Simulation summary

Within HSE06 hybrid DFT, near-interface oxygen vacancy in a-SiO<sub>2</sub>/a-InGaZnO<sub>4</sub>, structural model 2 (3.2 Å into the amorphous InGaZnO4 from interface 1, total charge +2, reaction: H in the O vacancy + H on a nearby anion → the vacancy + H2) (remark: one path at one site in one model; may include a change elsewhere in the stack; not checked against measurements) is found to have an energy barrier from the initial state to the transition state of 1.38 eV.
the gas-phase dissociation BH2(SMe) → BH(SMe) + H was studied in B2GP-PLYP-D3(BJ)//ωB97X-D3(BJ) (remark: not checked against measurements), where its D_0 equals 4.33 eV.
Within r²SCAN+rVV10//rev-vdW-DF2, Ru(EtCp)(dmpd) adsorbed on Ru(10-15) (dmpd: 2,4-dimethylpentadienyl) (remark: the same calculation in rev-vdW-DF2 missed its lab check) is found to have an E<sub>ad</sub> (negative = bound) of -4.70 eV and a formation energy (reference species: Ru(s), CH<sub>4</sub>(g), H<sub>2</sub>(g)) of 11.09 eV.
Within PBEsol + dilute-defect thermodynamics, Cu<sub>Al</sub> in CuAl in #12 (Al site, Wyckoff position 4i, nearest neighbor Cu at 2.50 Å, β = 125°) (remark: not checked against measurements) is found to have an effective energy of formation of the defect at low temperature, stoichiometric crystal of 0.99 eV.
The reaction Si-N + HF → Si-F + H-N of one molecule with one Si-N bond in a-SiCN:H with 39 at.% H (modeled as Si<sub>36</sub>N<sub>22</sub>C<sub>28</sub>H<sub>54</sub>) (at one 1.73 Å bond picked as typical, with the attacked Si bonded to 1 H and 3 N, and the leaving N to 3 Si at angles of 100° and 131° to the bond, at the transition state) was studied in r²SCAN+rVV10 (remark: the glass is a bond-switching model; the attacked bond doesn't fully break; a higher saddle may lie on the way), where its imaginary wavenumber ν̃‡ with the spectator glass atoms fixed equals 124 cm-1, its distance between the attacked Si and the leaving N equals 1.82 angstrom, its distance of the molecule's fluorine atom from the attacked silicon atom equals 2.09 angstrom, its distance between the F of the molecule and the transferred H equals 1.42 angstrom and its distance between the leaving-group nitrogen and the transferring hydrogen equals 1.10 angstrom.
Within r2SCAN meta-GGA, an O atom (neighbours Zn at 1.92 Å (which has 3 O), Zn at 2.05 Å (4 O), Zn at 2.06 Å (4 O), In at 2.18 Å (5 O); 2.78 Å from the defect) at an O vacancy (charge +2; the missing O was bonded to 4 Zn; nearest metals Zn at 2.4 Å, Zn at 2.5 Å, Zn at 2.5 Å, Zn at 2.6 Å and Zn at 2.8 Å) in amorphous indium-zinc oxide (1:3 In:Zn) (remark: such values missed their lab check; a learned potential made the glass) is found to have a C_Q (e²qQ/h) of ¹⁷O of -2.20 MHz and an EFG asymmetry parameter η of 0.34.
Within HSE06 hybrid DFT, wurtzite AlN with Hf on 18.8% of the cation sites and compensating vacancies on 6.25% of the cation sites (stress-free, one quasi-random Al36Hf9N48 cell) is found to have a longitudinal acoustic velocity along c (open circuit) of 7.49 km/s.
Within HSE06+rVV10 on r²SCAN+rVV10 geometries, single Ru adatom on suspended monolayer 1H (trigonal prismatic) MoS<sub>2</sub> with one Mo site occupied by Re (as-landed position, N<sub>sheet</sub> = 81 with PBC) is found to have an E<sub>HOMO</sub> vs. vacuum level on the side with the atom of -5.26 eV and an E<sub>LUMO</sub> − E<sub>vac</sub> (atom side) of -4.24 eV.